Within GGA-PBEsol, the neutral point defect V<sub>Pt</sub> (4-fold site) in lanthanum platinum aluminum silicide LaPt<sub>2</sub>AlSi (P4/nmm) (40-atom cell) is found to have an average DOS within approximately ±0.4 eV of the Fermi level of 0.661 states/eV per atom. Within GGA-PBEsol, the Rh-Ni-Au-Ga compound Rh<sub>4</sub>NiAuGa<sub>2</sub> (P4/mmm) is found to have an average DOS within approximately ±0.4 eV of the Fermi level of 1.039 states/eV per atom, a spin polarization near the Fermi level of -8.27 % and a maximum local spin moment of 0.684 μ_B. Within r2SCAN+rVV10, the Ir-Cu compound IrCu<sub>6</sub> (P-1) is found to have an average DOS within approximately ±0.4 eV of the Fermi level of 0.480 states/eV per atom. The neutral point defect Mo<sub>Hf</sub> in Hf-Ti-Mo-Co compound HfTiMoCo (F-43m) (32-atom cell) was studied in GGA-PBEsol (remark: doubtful), where its average DOS within approximately ±0.4 eV of the Fermi level equals 0.816 states/eV per atom. Within HISS, the neutral point defect V<sub>Ga</sub> (next to 2 Ga and 4 Zn) in Zn-Ga compound Zn<sub>3</sub>Ga<sub>5</sub> (R-3m) (32-atom cell) is found to have an average DOS within approximately ±0.4 eV of the Fermi level of 0.299 states/eV per atom. Zn substituting for Al in HfRhAl (Pnma) (1 in 8) was studied in optPBE-vdW, where its average DOS within approximately ±0.4 eV of the Fermi level equals 0.486 states/eV per atom. Within GGA-PBEsol, the neutral point defect V<sub>As</sub> (8-fold site) in Ti<sub>2</sub>SiAs<sub>3</sub> (P-4m2) (48-atom cell) is found to have an average DOS within approximately ±0.4 eV of the Fermi level of 0.364 states/eV per atom. Within GGA-PBEsol, the neutral point defect V<sub>Cu</sub> (site 2 of 5) in La-Cu-In compound LaCu<sub>10</sub>In (Pmmm) (24-atom cell) is found to have an average DOS within approximately ±0.4 eV of the Fermi level of 0.410 states/eV per atom. the tungsten molybdenum nitride WMo<sub>5</sub>N<sub>3</sub> (P3m1) was studied in HISS, where its average DOS within approximately ±0.4 eV of the Fermi level equals 0.409 states/eV per atom. The point defect Mg<sub>Cd</sub> in cadmium selenide (Fm-3m) (1 in 27) was studied in GGA-PBEsol, where its average DOS within approximately ±0.4 eV of the Fermi level equals 0.278 states/eV per atom. A neutral Hf vacancy in Hf2Ru6C (Fm-3m) (36-atom cell) was studied in TM, where its average DOS within approximately ±0.4 eV of the Fermi level equals 1.060 states/eV per atom. Within r²SCAN, HfTi6Sn4 (R-3m) is found to have an average DOS within approximately ±0.4 eV of the Fermi level of 0.962 states/eV per atom. Within HISS, the neutral point defect Ti<sub>i</sub> in TiNb<sub>3</sub>C<sub>2</sub>Ge<sub>2</sub> (P3m1) (32-atom cell) is found to have an average DOS within approximately ±0.4 eV of the Fermi level of 0.326 states/eV per atom. Within LDA, TiSn2S6 (P-31m) (remark: doubtful: the average over energy may be far from the value at the Fermi level itself, and can even change the other way) is found to have an average DOS within approximately ±0.4 eV of the Fermi level of 0.288 states/eV per atom. the Gd-Ni-Zn compound GdNiZn (P31m) was studied in HSE06, where its average DOS within approximately ±0.4 eV of the Fermi level equals 0.528 states/eV per atom, its spin polarization near the Fermi level equals 7.73 % and its maximum local spin moment equals 7.174 μ_B. Within r²SCAN, the Mg-Pt-Ag compound Mg<sub>2</sub>PtAg<sub>3</sub> (P2/m) is found to have an average DOS within approximately ±0.4 eV of the Fermi level of 0.283 states/eV per atom. NbPd2 (Immm) was studied in OFR2, where its average DOS within approximately ±0.4 eV of the Fermi level equals 0.641 states/eV per atom. The point defect Ni<sub>Zn</sub> in Pd-Au-Zn compound Pd<sub>8</sub>AuZn<sub>2</sub> (Immm) (1 in 6) was studied in r²SCAN, where its average DOS within approximately ±0.4 eV of the Fermi level equals 0.905 states/eV per atom, its spin polarization near the Fermi level equals -15.46 %, its net magnetic moment of the simulation cell (spin only) equals 3.325 μ_B and its maximum local spin moment equals 1.214 μ_B. Within LDA, Hf<sub>3</sub>S<sub>3</sub>Se<sub>2</sub>Te (P3m1) (remark: doubtful) is found to have an average DOS within approximately ±0.4 eV of the Fermi level of 0.188 states/eV per atom. Within HISS, the neutral point defect V<sub>Si</sub> (site 11 of 12) in Si<sub>6</sub>C (R3m) (42-atom cell) is found to have an average DOS within approximately ±0.4 eV of the Fermi level of 0.085 states/eV per atom. Within r²SCAN, a neutral Ge vacancy (next to 2 Co, 2 Ge, 2 Ni and 5 Si) in Co2Ni2Si3Ge5 (Cm) (36-atom cell) is found to have an average DOS within approximately ±0.4 eV of the Fermi level of 0.308 states/eV per atom. Within LDA, the point defect Au<sub>Cu</sub> in Mg-Cu-In compound MgCuIn<sub>4</sub> (I4/mcm) (1 in 4) is found to have an average DOS within approximately ±0.4 eV of the Fermi level of 0.314 states/eV per atom. The point defect Si<sub>Ge</sub> in lanthanum iridium germanide LaIr<sub>2</sub>Ge (I4<sub>1</sub>/amd) (25% Si) was studied in MS1, where its average DOS within approximately ±0.4 eV of the Fermi level equals 0.398 states/eV per atom. Within LDA, the neutral point defect V<sub>C</sub> in WNb<sub>2</sub>CN<sub>2</sub> (P-6m2) (24-atom cell) is found to have an average DOS within approximately ±0.4 eV of the Fermi level of 0.397 states/eV per atom.